r2SCAN gives Ge (Fd-3m) (under a constant hydrostatic tension of 2 GPa, in tension along [100], other stresses relaxed, stress and strain counted from the hydrostatic state) a tensile stress (true) at 1% extension of 0.96 GPa, a tensile stress (true) at 2.5% extension of 2.46 GPa, a tensile stress (true) at 5% extension of 4.92 GPa, a tensile stress (true) at 7.5% extension of 7.16 GPa, a tensile stress (true) at 10% extension of 9.35 GPa and a tensile stress (true) at 12.5% extension of 11.2 GPa.
RPBE predicts that an ordered alloy with B on 1 of 8 Ga sites in GaAs (F-43m) (neutral Ga7BAs8 cell of symmetry F-43m, in tension along [111], other stresses relaxed) has a tensile stress (true) at 8.4% extension of 7.12 GPa, a tensile stress (true) at 8.8% extension of 6.68 GPa and a tensile stress (true) at 10% extension of 6.51 GPa.